Mo(321): MoO2(acac)* -> MoO2* + acac*, acac: acetylacetonate
functional: rev-vdW-DF2
remark: this method missed its lab check; a lower path, on which other bonds change too, may exist; a much lower path may exist
activation barrier from the adsorbed reactant: 1.82 eV